Al3 Co1 Cu2 (space group P4/mmm); LAK; DOS near EF (about ±0.2 eV) 0.165 states/eV per atom; near-EF spin polarization 22.29 %; maximum site-projected spin moment 0.973 Bohr magnetons